Computed values

DFT (r2SCAN) predicts that O at an interstitial site in low-density amorphous InGaZnO4, ρ = 5.53 g cm⁻³ (at a site where it rests at charge 0 as a peroxide ion, with O bonded to In at 2.29 Å, In at 2.29 Å, and O bonded to In at 2.12 Å, In at 2.22 Å, In at 2.31 Å, Fermi level at the conduction band minimum, against ½O2) (remark: a learned potential made the glass; not checked against measurements, and a related check on crystals missed; one site in one model) has a formation energy of the defect in the 0 charge state of 1.03 eV and a formation energy of the defect in the -2 charge state of -0.98 eV. optB88-vdW//rev-vdW-DF2 predicts that Mo(CH3NCH2) adsorbed on Si-terminated hexagonal MoSi2(10-11) (remark: the same calculation in rev-vdW-DF2 missed its lab check) has an E_form using solid Mo and CH4, NH3 and H2 gases as references of 1.99 eV. r²SCAN+rVV10//rev-vdW-DF2 predicts that O-precovered Ir(111) (7.8 O per nm²) with adsorbed CHC (in-plane cell area 1.03 nm²) (remark: the same calculation in rev-vdW-DF2 missed its lab check on clean surfaces) has an E_f (vs. CH4(g), H2(g)) of 3.88 eV and a change in adsorption energy relative to the clean surface (positive = weaker binding) of 1.27 eV. optB88-vdW//rev-vdW-DF2 predicts that the CH3NC(CH3)O/Ru(0001) adsorption system (remark: the same calculation in rev-vdW-DF2 missed its lab check) has a formation energy with CH4(g), NH3(g), H2O(g) and H2(g) as reference species of 1.64 eV. RPBE//rev-vdW-DF2 gives cyclo-CH2CH2CHCHCH_ads at the Mo(110) surface (remark: the same calculation in rev-vdW-DF2 missed its lab check) an E_f (vs. CH4(g), H2(g)) of 5.26 eV. RPBE//rev-vdW-DF2 predicts that HfCl on Si-terminated HfSi(210) (b < c < a setting) (remark: the same calculation in rev-vdW-DF2 missed its lab check) has a formation energy, ΔE_form, using solid Hf, HCl gas and H2 gas as references of -0.88 eV. rev-vdW-DF2 gives I-precovered Rh(111) (4.0 I per nm²) with adsorbed RhCl(CO) (in-plane cell area 1.01 nm²) (remark: this method missed its lab check on clean surfaces) a reaction energy of formation from solid rhodium and the gases CH4, H2O, HCl and H2 of 0.70 eV and a change in adsorption energy relative to the clean surface (positive = weaker binding) of 0.28 eV. r²SCAN+rVV10//rev-vdW-DF2 gives SiBrI on the silicon-terminated (021) surface of C49-phase TiSi2 (lattice parameters a < c < b) (remark: the same calculation in rev-vdW-DF2 missed its lab check) a formation energy with HBr(g), SiH4(g), HI(g) and H2(g) as reference species of -2.38 eV. optB88-vdW//rev-vdW-DF2 gives CCCC on the Co/Si-terminated (100) surface of CoSi (remark: the same calculation in rev-vdW-DF2 missed its lab check) an E_f (vs. CH4(g), H2(g)) of 7.99 eV. optB88-vdW//rev-vdW-DF2 gives CN adsorbate on Ru/Si-terminated RuSi(110) in the CsCl structure (remark: the same calculation in rev-vdW-DF2 missed its lab check) a formation energy relative to CH4(g), NH3(g) and H2(g) of 2.54 eV.